DFT results

| formula | symmetry | case | theory | remark | formation energy E_f [eV] |
|---|---|---|---|---|---|
| MgPd4In3 | I4/mmm | neutral Mg vacancy, 32-atom cell, from the pure elements | optB88-vdW | doubtful: it includes the strain energy of another functional's geometry | 1.93 |
| Ga8TeSe6S | P3m1 | neutral Ga vacancy (site 2 of 8), 48-atom cell, from the pure elements | rVV10 | - | 2.14 |
| Y2Ni4CuAs3 | P-4m2 | neutral Ni vacancy (site 1 of 3), 30-atom cell, from the pure elements | HSE06 | doubtful: it includes the strain energy of another functional's geometry | 0.83 |
| Ag5Al7 | Pm | neutral C interstitial defect, 24-atom cell, Al-rich | PBEsol | - | 1.46 |
| YSc4In3N8 | P2/m | neutral In vacancy (site 2 of 2), 32-atom cell, from the pure elements | SevenNet-l3i5 (machine-learned potential) | - | 3.22 |
| Ti3Nb3Si4 | Amm2 | neutral Ti vacancy (6-fold site), 30-atom cell, from the pure elements | MACE-MPA-0 (machine-learned potential) | - | 3.25 |
| CoPt6Sn | P4/mmm | neutral C interstitial, 32-atom cell, from the pure elements | r2SCAN | doubtful | 2.69 |
| Ca2Pt3NiSi4 | P-4m2 | neutral native Si interstitial, 30-atom cell, from the pure elements | PBEsol | - | 1.26 |
| HfTi3Ni3Si5 | Pm | neutral Ti vacancy (next to 4 Ni, 6 Si and 2 Ti), 24-atom cell, from the pure elements | PET-OMat-S (machine-learned potential) | - | 2.39 |
| Mg3CdZn4S8 | Cm | neutral Cu interstitial, 32-atom cell, from the pure elements | SevenNet-0 (machine-learned potential) | - | 1.34 |
| In4S2Se3Te | - | neutral Se vacancy (site 2 of 3) in a sheet, 20-atom cell, from the pure elements | PBEsol | - | 1.36 |
| CaMg14Zr | P4/mmm | neutral Mg vacancy (site 1 of 5), 32-atom cell, from the pure elements | r2SCAN | - | 1.17 |
| Pd4Te5S3 | P3m1 | neutral Pd vacancy (site 4 of 4), 36-atom cell, from the pure elements | r2SCAN+rVV10 | - | 1.09 |
| Pt2NiCu5 | Pbam | neutral Cu-on-Pt antisite, 32-atom cell, from the pure elements | HSE06 | doubtful: it includes the strain energy of another functional's geometry | 0.60 |
| Ga2S2Se | I4_1md | neutral S vacancy, 40-atom cell, from the pure elements | PBEsol | - | 2.21 |
| RbK3Ag2Sb2 | Pm | neutral Sb-on-Ag antisite, 32-atom cell, from the pure elements | r2SCAN+D3(BJ) | doubtful | 0.50 |
| LaPd3S4 | Pm-3n | neutral B interstitial defect, 32-atom cell, from the pure elements | PBEsol | - | 1.97 |
| Sc6PtCu5 | Cmmm | neutral Pt-on-Cu antisite (site 1 of 3), 36-atom cell, from the pure elements | PBEsol | - | -1.97 |
| Rh3Ga4 | R-3m | neutral Ga vacancy (11-fold site), 28-atom cell, Rh-rich | HSE06 | doubtful: it includes the strain energy of another functional's geometry | 1.01 |
| Ba2AuSi | R3m | neutral Au vacancy, 28-atom cell, from the pure elements | HSE06 | doubtful: it includes the strain energy of another functional's geometry | 1.86 |
| Co4GaAl3 | Pmmm | neutral Co vacancy (next to 4 Al and 4 Ga), 32-atom cell, from the pure elements | AM05 | doubtful: it includes the strain energy of another functional's geometry | 0.88 |
| Sr2Rh3Sn | R-3m | neutral Sn-on-Rh antisite, 24-atom cell, from the pure elements | PET-MAD-S 1.6 (machine-learned potential) | - | -0.28 |
| TaNb2MoCo12 | I4mm | neutral Mo-on-Nb antisite (site 1 of 2), 32-atom cell, from the pure elements | r2SCAN | - | 0.76 |
| TiSn4Se10 | P-3m1 | neutral H interstitial, 45-atom cell, from the pure elements | HSE06+D3(BJ) | doubtful: it includes the strain energy of another functional's geometry | 0.87 |
| MgPd7Sb2As2 | C2/m | neutral B interstitial, 48-atom cell, from the pure elements | PET-OMAD-S (machine-learned potential) | - | 0.74 |
| Ba2CN2I2 | C2/m | neutral C-on-I antisite, 28-atom cell, from the pure elements | HSE06 | doubtful: it includes the strain energy of another functional's geometry | 7.44 |
| W2MnB2 | P4/mbm | neutral H interstitial defect, 30-atom cell, from the pure elements | PBEsol | not the ground state | 0.34 |
| GaAl6As7 | I-4m2 | neutral As vacancy (site 1 of 4), 28-atom cell, from the pure elements | HSE06 | doubtful: it includes the strain energy of another functional's geometry | 3.76 |
| CoNi6Sb | P4/mmm | neutral Ni vacancy (next to 8 Ni and 4 Sb), 32-atom cell, from the pure elements | rMS-RPBEl | doubtful: it includes the strain energy of another functional's geometry | 0.39 |
| Sr2In | P31m | neutral native In interstitial, 27-atom cell, Sr-rich | MS-B86bl | doubtful: it includes the strain energy of another functional's geometry | 0.05 |
| In8PAs6Sb | Fmm2 | neutral In vacancy (next to 4 As), 32-atom cell, from the pure elements | HSE06 | doubtful: it includes the strain energy of another functional's geometry | 4.38 |
| W3B2 | P4/mbm | neutral W vacancy (4-fold site), 30-atom cell, W-rich | HSE06 | doubtful: it includes the strain energy of another functional's geometry | 1.07 |